Simulation summary

initially clean Si(100)-p(2×2) with buckled dimers after adsorption of 5.1 I atoms per nm², 1.18 nm² cell
functional: r2SCAN+rVV10
remark: from a provisional projection
initial mean ICOHP of intact Si–Si backbonds, surface Si later bonded to 1 added I: -5.59 eV
ICOHP_avg,after of retained Si–Si back bonds for surface Si coordinated by 1 added I: -5.23 eV

4H-SiC(112̄0) with 11.2 HF nm⁻² adsorbed on the initially clean surface, 1.07 nm² cell
functional: r2SCAN+rVV10
remark: a rebuilt layer, which a real surface needn't reach; from a provisional projection
average C-Si back-bond ICOHP before surface modification (bonds that stay intact, surface C that receives 1 added H): -8.21 eV
average C-Si back-bond ICOHP after surface modification (unbroken bonds, surface C with 1 added H): -7.45 eV

(0001) surface of α-quartz SiO₂ with 9.7 F per nm², then 0.7 HF per nm² adsorbed, 1.44 nm² cell
functional: r2SCAN+rVV10
remark: a rebuilt layer, which a real surface needn't reach; from a provisional projection
average ICOHP per intact O–Si backbond prior to modification, for raised surface O coordinated to 1 added H: -9.05 eV
avg. intact O-Si back-bond ICOHP (after modification, lifted surface O bonded to 1 added H): -9.60 eV